Computed values

crystal  symmetry  case  measured  functional  remark  result
GaYI2Cl2  P-1, no. 2  -  -  rVV10  -  harmonic mean of the directional hole effective masses 0.721 m_e; GH 5.76 GPa; Hill Young's modulus EH 15.33 GPa; highest phonon frequency at q = 0 for the cell used in the calculation 254.3 cm-1; ΔE_mix vs. C2/m YGaI4 and C2/m YGaCl4 10.66 meV atom⁻¹; Poisson's ratio from the Hill-averaged bulk and shear moduli 0.330
Ga2CuAuO4  P-6m2, no. 187  (11-20) surface, thickness t = 7.5 Å  -  MACE-MPA-0+D3(BJ) (machine-learned potential)  -  γ_surf 1.26 J/m^2
InHg2CuS4  Pmn2_1, no. 31  Si_In, 1/4 substitution  -  DFT-r2SCAN  -  theoretical energy separation between the highest filled and lowest empty states 0.000 eV
Bi3SbSe2Te4  Pm, no. 6  -  -  rev-vdW-DF2  -  cell volume per atom 32.4 Å3/atom
AgRuO4  I4_1/a, no. 88  -  -  OFR2  -  mean density of states in a window of roughly ±0.4 eV centred on EF 0.498 states/eV per atom
α-MoO3  Pnma  Fe substituting for Mo, 25% Fe  -  HISS  -  theoretical energy separation between the highest filled and lowest empty states 1.371 eV; total spin magnetic moment of the cell 2 μB; largest atomic spin magnetic moment 1.941 μB
CaH4SeO6  C2/c, no. 15  -  -  PBEsol+SOC  -  theoretical largest spacing between adjacent energy levels near the Fermi level 4.270 eV; theoretical energy separation between the highest filled and lowest empty states 4.270 eV
Mg4SiGeO8  F-43m, no. 216  -  -  DFT-PBEsol  -  harmonic mean of the directional hole effective masses 2.128 m_e; GH 107.3 GPa; Hill Young's modulus EH 267.0 GPa; ΔE_mix vs. Fd-3m Mg2SiO4 and Fd-3m Mg2GeO4 4.406 meV atom⁻¹; Poisson's ratio from the Hill-averaged bulk and shear moduli 0.244; aggregate compressional wave velocity VP 8.948 km s⁻¹
Al2CuCo2  R-3m, no. 166  Ga_Co, 1/14 substitution  -  DFT-PBEsol  -  substitution energy -0.63 eV
Al9CaSr4  R-3m, no. 166  -  -  DFT-r2SCAN  -  lattice parameter a 5.818 Å; cell length c 35.58 Å
Pd8Zn2As  Immm  (001) surface, 19.7 Å film  -  PET-OMat-S (machine-learned potential)  -  γ_surf 1.20 J/m^2
SnIn2Rh2  P-3m1, no. 164  -  -  PET-OMAD-S (machine-learned potential)  -  bulk modulus B0 124 GPa
ZrSc3  P4/mmm, no. 123  (110) surface, thickness t = 11.3 Å  -  HSEsol  -  mean density of states in a window of roughly ±0.2 eV centred on EF 1.106 states/eV per atom
Ag2GeS3  P21/c  -  -  DFT-r2SCAN  -  average distance from Ge to its 4 nearest neighbors 2.233 Å
Fe6B2Si  Immm, no. 71  Si_B^0 (9-fold site), 36-atom simulation cell, with respect to the elemental phases  -  TM  doubtful: it includes the strain energy of another functional's geometry  E_f 1.65 eV
Pb4CdS2Se3  Cm  -  -  GAM  -  theoretical band-gap energy 0.68 eV
Cu9ScCa2  C2/m, no. 12  -  -  MACE-MPA-0 (machine-learned potential)  -  GH 28.70 GPa; Hill Young's modulus EH 76.77 GPa; elastic modulus C11 122.5 GPa; elastic modulus C12 66.11 GPa; elastic modulus C13 52.87 GPa; elastic modulus C33 121.3 GPa
In5AlP6  Pmm2  neutral P vacancy (site 3 of 4), 24-atom cell, from the pure elements  -  SCAN+rVV10  doubtful: it includes the strain energy of another functional's geometry  E_f 2.77 eV
FeSr4SbO8  Cmmm, no. 65  -  -  DFT-r2SCAN  not the ground state  lattice parameter a 5.603 Å; cell length b 12.58 Å; cell length c 5.601 Å
ZrTiO4  P2/c  (010) surface, 10.2 Å film  -  DFT-PBEsol  -  γ_surf 0.68 J/m^2
ThNI  P4/nmm, no. 129  ultrathin sheet, 3 monolayers  -  TASK  -  theoretical Eg (direct) 3.742 eV
Zn4CdTe5  Cm, no. 8  (010) surface, thickness t = 6.5 Å  -  DFT-PBEsol  -  VBM depth below vacuum 5.22 eV
LiSrBi  Pnma  (100) surface, 4.0 Å film  -  DFT-PBEsol  -  electron affinity 1.92 eV
NiAs-type CoS  P6_3/mmc, no. 194  (10-10) surface, thickness t = 8.6 Å  CoS (P63/mmc): work function = 4.21 eV (powder, UPS)  DFT-PBEsol  -  electron work function 5.28 eV